Simulation summary

* a-SiO2 with a surface OH coverage of 4.1 per nm², reaction O-H* + RuO4 → O-RuO3(OH)* at a full inhibitor layer of (dimethylamino)dimethyl(octyl)silane (bound by SiMe2(nOct)(NMe2) + H* → SiC10H23* + C2H7N; 2.8 per nm²), less one molecule per cell,, 1.45 nm² cell: rev-vdW-DF2//r2SCAN+rVV10 (remark: not checked against measurements; one patch of a glass that a learned potential made; the reference layer relaxed to a lower form; the slab has a lower form) reaction energy from the separated reactants to the adsorbed products 0.90 eV
* clean Ru(0001) surface, reaction SiC4H10* + SiC4H9* + H* → Si2C4H11* + C4H9* at a full inhibitor layer of butylsilane (bound by SiH3(nBu) → SiC4H10* + H2; 6.3 per nm²), 1.57 nm² cell: rev-vdW-DF2//r2SCAN+rVV10 (remark: r2SCAN+rVV10 missed its lab check on layers' densities and losses; the products may lie far above their lowest places) energy of reaction to the adsorbed products 1.89 eV
* clean W(110) surface, reaction AlCl3 → AlCl2* + Cl* at a full inhibitor layer of butanethiol (bound by BuSH → C4H9S* + ½ H2; 6.1 per nm²), less one molecule per cell,, 1.48 nm² cell: optB88-vdW//r2SCAN+rVV10 (remark: not checked against measurements; the inhibitors move aside, over an unknown barrier; the reference layer relaxed to a lower form) reaction energy from the separated reactants to the adsorbed products -1.47 eV
* a-HfO2 with a surface OH coverage of 6.7 per nm², reaction MoCp2H2 → MoH(C5H5)2* + H* (MoCp2H2 = bis(cyclopentadienyl)dihydridomolybdenum), 1.19 nm² cell: ωB97M-V//r2SCAN+rVV10 (remark: not checked against measurements; one patch of a glass that a learned potential made) reaction energy from the separated reactants to the adsorbed products 0.09 eV
* Co(0001)-(1×1)-H with H in fcc sites, reaction Ru(EtCp)2 → Ru(EtCp)* + EtCp* (Ru(EtCp)2 = bis(ethylcyclopentadienyl)ruthenium), 0.84 nm² cell: optB88-vdW//r2SCAN+rVV10 (remark: not checked against measurements) reaction energy from the separated reactants to the adsorbed products 0.31 eV
* clean TiN(100), reaction MoCl5 → MoCl5* (between the inhibitors) at a full inhibitor layer of benzenethiol (bound by PhSH → C6H5S* + ½ H2; 2.8 per nm²), 1.78 nm² cell: r2SCAN+rVV10 (remark: not checked against measurements; the inhibitors move aside, over an unknown barrier) reaction energy from the separated reactants to the adsorbed products -2.94 eV
* disordered RuO2 layer on Ru(0001), with 3.8 OH per nm² (a model of ruthenium's native oxide), reaction CoCp2 → C10H9Co* + H* (by C-H scission, and then H2O leaves to the gas, taking the surface's OH with it; CoCp2 = bis(cyclopentadienyl)cobalt), 1.57 nm² cell: optB88-vdW//r2SCAN+rVV10 (remark: not checked against measurements; its electronic state is in doubt; one patch of a glass that a learned potential made) reaction energy from the separated reactants to the adsorbed products -1.38 eV, reaction energy from the separated reactants to the separated products -1.13 eV, ΔE_des (gaseous product) 0.25 eV
* clean Cu(111) surface, reaction 2 PC8H18O3* → PC8H18O2* + PC8H17O3* + HO* at a full inhibitor layer of octylphosphonic acid (bound by OctPO3H2 → PC8H18O3* + ½ H2; 5.4 per nm²), 1.48 nm² cell: RPBE//r2SCAN+rVV10 (remark: r2SCAN+rVV10 missed its lab check on layers' densities and losses; other bonds change too; the products may lie far above their lowest places) energy of reaction to the adsorbed products 2.89 eV
* pristine NiSi(010) in the Pnma setting, where b is the smallest lattice parameter, reaction HfCp(NMe2)3 → C11H22HfN3* + H* (by C-H scission; HfCp(NMe2)3 = (cyclopentadienyl)tris(dimethylamido)hafnium), 1.13 nm² cell: r2SCAN+rVV10 (remark: not checked against measurements; the slab has a lower form) reaction energy from the separated reactants to the adsorbed products -1.67 eV
* model native oxide of Mo: a-MoO3, 4.1 OH nm⁻², reaction Ru(tmm)(CO)3 → Ru(tmm)(CO)2* + CO (Ru(tmm)(CO)3 = tricarbonyl(trimethylenemethane)ruthenium) at a full inhibitor layer of aniline (bound by aniline + OH* → C6H6N* + H2O; 2.7 per nm²), less one molecule per cell,, 1.46 nm² cell: HSE06-D3(BJ)//r2SCAN+rVV10 (remark: not checked against measurements; a structure isn't fully relaxed; one patch of a glass that a learned potential made) reaction energy from the separated reactants to the adsorbed products 0.31 eV, reaction energy from the separated reactants to the separated products 0.57 eV
* Si(100)-(2×1) surface with one NH2 and one H per dimer and all NH2 groups aligned on one side of the row, reaction [C4H9S]* + HfCl4 → Cl* + [C4H9S]HfCl3 at a full inhibitor layer of butanethiol (bound by BuSH + NH2* → C4H9S* + NH3; 3.4 per nm²), less one molecule per cell,, 1.18 nm² cell: rev-vdW-DF2//r2SCAN+rVV10 (remark: not checked against measurements) reaction energy from the separated reactants to the adsorbed products -0.60 eV
* native oxide of tungsten, modeled as amorphous WO3 with 4.1 OH per nm², reaction C6H11* + H2O → C6H12O + H* at a full inhibitor layer of 3-hexyne (bound by hexyne + H* → C6H11*; 2.7 per nm²), 1.46 nm² cell: rev-vdW-DF2//r2SCAN+rVV10 (remark: r2SCAN+rVV10 missed its lab check on layers' densities and losses; one patch of a glass that a learned potential made) reaction energy from the separated reactants to the adsorbed products 0.00 eV, reaction energy from the separated reactants to the separated products 0.30 eV, ΔE_des (gaseous product) 0.29 eV
* clean Mo(110) surface, reaction MoF6 → MoF4* + F* + F* at a full inhibitor layer of pyridine (bound by pyridine → C5H4N* + ½ H2; 4.6 per nm²), less one molecule per cell,, 1.54 nm² cell: r2SCAN+rVV10 (remark: not checked against measurements; the inhibitors move aside, over an unknown barrier) reaction energy from the separated reactants to the adsorbed products -3.66 eV
* wurtzite CoO(0001) with 5.7 bridging OH per nm² (a model of cobalt's native oxide), reaction O-[C6H11]* + HfCl4 → O-HfCl3* + [C6H11]Cl* at a full inhibitor layer of 3-hexyne (bound by hexyne + H* → C6H11*; 2.8 per nm²), less one molecule per cell,, 1.40 nm² cell: rev-vdW-DF2//r2SCAN+rVV10 (remark: not checked against measurements; other bonds change too; this method nearly closes the oxide's gap) reaction energy from the separated reactants to the adsorbed products -1.15 eV